Computed values

We ran rev-vdW-DF2 on the reaction Mo(N(CH3)2)4(NH)* → Mo(N(CH3)2)4* + NH* on Mo/N-terminated β-Mo2N(001) and found that its TS Mo···N distance (bond cleavage) is 2.79 angstrom, its rigid-slab imaginary frequency at the first-order saddle point, given as a positive number is 213 1/cm, its transition-state net Bader charge of the adsorbate is -1.45 e and its zero-point energy correction to the forward activation energy is -0.04 eV.
We ran rev-vdW-DF2 on the reaction Mo((CH3)3CN)(N(CH3)2)* → Mo(N(CH3)2)* + (CH3)3CN* on Si-terminated Mo3Si(110) (remark: the barrier may be too low, as DFT didn't follow the whole path) and found that its TS Mo···N distance (bond cleavage) is 2.92 angstrom, its rigid-slab imaginary frequency at the first-order saddle point, given as a positive number is 75 1/cm, its transition-state net Bader charge of the adsorbate is -0.88 e and its zero-point energy correction to the forward activation energy is -0.06 eV.
When the reaction Mo((CH3)3CN)2Cl* → Mo((CH3)3CN)Cl* + (CH3)3CN* on Mo(110) is calculated with rev-vdW-DF2 (remark: the saddle has no imaginary mode on a rigid slab), the TS Mo···N distance (bond cleavage) is 2.67 angstrom, the transition-state net Bader charge of the adsorbate is -2.00 e and the zero-point energy correction to the forward activation energy is -0.02 eV.
We ran rev-vdW-DF2 on the reaction Mo(N(CH3)2)2* + H* → Mo(N(CH3)2)* + HN(CH3)2* on Si-terminated Mo5Si3(110) (remark: the saddle is only one stage's, and another may be higher; DFT didn't follow the whole path) and found that its TS Mo···N distance (bond cleavage) is 2.13 angstrom, its d(N–H) at the transition state for the incipient bond is 1.50 angstrom, its rigid-slab imaginary frequency at the first-order saddle point, given as a positive number is 1190 1/cm, its transition-state net Bader charge of the adsorbate is 0.17 e and its zero-point energy correction to the forward activation energy is -0.05 eV.